First-principles data

HSE predicts that V_Si near the interface of HfO<sub>2</sub>/SiO<sub>2</sub> on Si(110) (4.4 Å into the Si from interface 1, the upper (110) face of Si against SiO2, at a site bonded to 4 Si) (remark: one site in one model; a nearby site is lower; a lower state of another sort isn't counted; this method missed its lab check) has a (0/-1) charge transition level above the Si VBM of 0.74 eV, a trap level depth E<sub>c</sub> − E<sub>t</sub> for the 0/-1 transition, relative to E<sub>c</sub> of silicon of 0.39 eV, a thermodynamic charge-state transition energy (0/-1) measured from the valence band top of amorphous SiO<sub>2</sub> of 4.29 eV, a trap depth below the conduction band of amorphous SiO<sub>2</sub>, 0/-1 transition of 3.19 eV, a thermodynamic charge-state transition energy (0/-1) measured from the valence band top of amorphous HfO<sub>2</sub> of 3.60 eV and a trap depth below the conduction band of amorphous HfO<sub>2</sub>, 0/-1 transition of 1.95 eV.